Computed values

Task: estimate the r2SCAN result for MgHf2Ir3 (P4/mmm).
Answer: small-sphere absorption in water over the 400–700 nm range 16 μm²/μm³ and small-sphere absorption in water over the 700–1350 nm range 4.9 μm²/μm³

Task: estimate the r2SCAN result for Pt7InGe2Bi2 (I4/mmm).
Answer: small-sphere absorption in water over the 400–700 nm range 14 μm²/μm³ and small-sphere absorption in water over the 700–1350 nm range 4.5 μm²/μm³

Q: What does r2SCAN+rVV10 give for CuInPoSe (I212121)?
A: The small-sphere absorption in water over the 400–700 nm range is 11 μm²/μm³ and the small-sphere absorption in water over the 700–1350 nm range is 3.7 μm²/μm³.

Task: estimate the r2SCAN+rVV10 result for SrPdBi (Pnma).
Answer: small-sphere absorption in water over the 400–700 nm range 14 μm²/μm³ and small-sphere absorption in water over the 700–1350 nm range 12 μm²/μm³

Q: What does r2SCAN give for ScRuGa (P-62m)?
A: The small-sphere absorption in water over the 400–700 nm range is 11 μm²/μm³ and the small-sphere absorption in water over the 700–1350 nm range is 4.2 μm²/μm³.

Task: estimate the r2SCAN result for Ac3AgHg2 (Cmmm).
Answer: small-sphere absorption in water over the 400–700 nm range 17 μm²/μm³ and small-sphere absorption in water over the 700–1350 nm range 5.0 μm²/μm³

Q: What does r2SCAN give for ordered Ba0.5Ca0.5Zn2 (Immm)?
A: The small-sphere absorption in water over the 400–700 nm range is 37 μm²/μm³ and the small-sphere absorption in water over the 700–1350 nm range is 4.3 μm²/μm³.

Task: estimate the r2SCAN result for V6AlP (Pm-3).
Answer: small-sphere absorption in water over the 400–700 nm range 10 μm²/μm³ and small-sphere absorption in water over the 700–1350 nm range 3.9 μm²/μm³